{"compound": "Al5CoGd", "space_group": "No. 63", "method": "r2SCAN+rVV10", "bulk modulus [GPa]": 81}
{"compound": "Ac6IrO12", "space_group": "No. 148", "method": "r2SCAN", "bulk modulus [GPa]": 116}
{"compound": "AsPdSn", "space_group": "No. 14", "method": "r2SCAN+rVV10", "bulk modulus [GPa]": 102}
{"compound": "Ba2Mg3Si4", "space_group": "No. 12", "method": "r2SCAN", "bulk modulus [GPa]": 53}
{"compound": "wolframite InNbO4", "measured": "bulk modulus = 179 GPa (wolframite)", "method": "r2SCAN", "bulk modulus [GPa]": 182}
{"compound": "F12Li2Mn5", "space_group": "No. 12", "method": "r2SCAN+U", "bulk modulus [GPa]": 93}
{"compound": "alpha-NaO3V", "space_group": "No. 15", "method": "r2SCAN+U", "bulk modulus [GPa]": 37}
{"compound": "ordered Sc1.5In0.5N", "space_group": "No. 194", "method": "r2SCAN+rVV10", "bulk modulus [GPa]": 133}